First-principles data

* boron–lanthanum neutral-atom pair in isolation, lowest electronic state found, relative to the separate atoms: scalar-relativistic CCSD(T) (remark: not checked against measurements) two-body interaction energy at 1.8 Å separation -1.020 eV, two-body interaction energy at 2 Å separation -1.996 eV
* reaction of [Fe(H2O)6]³⁺ with C4H4NO2⁻ in water to give [Fe(C4H5NO2)(OH)(H2O)4]²⁺ and H2O, ligand, in any protonation state: succinimidate: ωB97M-V/SMD//B3LYP-D4 with 12 explicit outer waters (remark: this method missed its lab check; the method's mean absolute error on like measurements is 1.8 log units; a structure keeps a stray imaginary mode) base-10 logarithm of the binding constant K at 25 °C 6.2, standard free energy of reaction (ΔG°_r, 25 °C) -35.5 kJ mol⁻¹